First-principles data

| crystal | space group | case | method | remark | result |
|---|---|---|---|---|---|
| YCuIn | P-62m | (10-10) surface, 6.4 Å film | DFT (LDA) | - | density of states within about 0.2 eV of the Fermi level 1.054 states/eV per atom |
| Hf<sub>4</sub>MoPd | P4/mmm | Ta<sub>Hf</sub> (next to 9 Hf, 1 Mo and 4 Pd), 1 in 16 | HISS | - | density of states within about 0.4 eV of the Fermi level 0.914 states/eV per atom |
| WTaMoRu<sub>5</sub> | Cm | - | SG4 | - | volume 14.4 Å³ per atom |
| ordered Hf<sub>0.5</sub>Ti<sub>0.5</sub>Rh<sub>3</sub>In<sub>2</sub> | Amm2 | - | DFT-PBEsol | - | energy of formation -0.63 eV per atom |
| TiS<sub>2</sub> | I4<sub>1</sub>/amd | I<sub>S</sub>, 1 in 16 | vdW-DF2 | - | substitution energy 0.28 eV |
| Fe2Ga2S5 | P63/mmc | - | DFT-HSE06 | not the ground state; doubtful | calculated band gap 1.61 eV |
| InAl5As6 | R3 | neutral In interstitial, 24-atom cell, from the pure elements | MACE-MPA-0+D3(BJ) (machine-learned potential) | - | defect formation energy 2.36 eV |
| ordered Sn<sub>0.6</sub>Ge<sub>0.4</sub> | I-4m2 | neutral Sn<sub>i</sub>, 30-atom cell | DFT-r2SCAN | - | largest shift of a host atom 1.734 Å |
| RbKAuBr<sub>4</sub> | Pmmm | - | DFT-r2SCAN | - | mean distance from Rb to its 8 nearest neighbours 3.519 Å |
| TiTe | Pnma | (0 0 1) surface, 10.0 Å film | DFT-PBEsol | - | work function 3.99 eV |
| Ni<sub>2</sub>SiO<sub>4</sub> spinel | - | Ti<sub>Si</sub>, 1 in 4 | PBEsol+DMFT | - | largest lasting moment of a d shell in the paramagnet 1.876 μB; largest instantaneous moment of a d shell 1.909 μB |
| Rb<sub>6</sub>Na<sub>2</sub>Au<sub>4</sub>BiSb<sub>3</sub> | Cm | - | PET-OMat-S+D3(BJ) (machine-learned potential) | - | volume 33.9 Å³ per atom |
| SrMg4Pd2 | P42/mnm | neutral Mg-on-Pd antisite, 28-atom cell | DFT-r2SCAN | - | density of states within about 0.4 eV of the Fermi level 0.405 states/eV per atom |
| NaCd<sub>2</sub>InS<sub>4</sub> | I-42m | - | DFT-r2SCAN | - | lattice constant a 6.070 Å; lattice constant c 11.29 Å |
| thortveitite-type Sc2Ge2O7 | C2/m | (110) surface, 5.1 Å film | DFT-HSE06 | - | calculated band gap 5.56 eV |
| (0001)-oriented Pt2AuTe3 surface | P-3m1, #164 | film 5.1 angstroms in thickness | DFT-HSE06 | - | calculated smallest direct gap 0.779 eV |
| Mg<sub>5</sub>Zn | R32 | (10-10) surface, 9.2 Å film | MS1 | doubtful: it includes the strain energy of another functional's geometry | surface energy 0.77 J/m² |
| MoSeTe | P6<sub>3</sub>mc | nanosheet, 2 layers | rev-vdW-DF2 | - | mean distance to the nearest neighbour 2.610 Å; height between the outermost atoms 10.27 Å; mean spacing of the layers 6.772 Å |
| KRhSe2 | R-3m | - | DFT-r2SCAN | - | lattice constant a 3.854 Å; lattice constant c 21.34 Å; density 5.443 g/cm³; mean distance to the nearest neighbour 2.709 Å; shortest distance between two atoms 2.535 Å |
| NiAl<sub>12</sub> | Im-3 | - | DFT (LDA) | - | density of states within about 0.4 eV of the Fermi level 0.410 states/eV per atom |
| Ba6ZnHg2In3 | Immm | - | MACE-MPA-0 (machine-learned potential) | - | bulk modulus 26 GPa |
| Zn<sub>4</sub>O<sub>3</sub>S | I-42m | (1 0 0) surface, 11.9 Å film | DFT-r2SCAN | - | ionization potential 4.83 eV |
| CaRuIrSi<sub>2</sub> | I-4m2 | (1 0 0) surface, 8.2 Å film | DFT-PBEsol | - | density of states within about 0.2 eV of the Fermi level 0.583 states/eV per atom |
| V<sub>3</sub>Mo | Immm | - | r²SCAN+rVV10 | - | density of states within about 0.2 eV of the Fermi level 1.235 states/eV per atom; mean Fermi velocity 3.466 10⁵ m/s |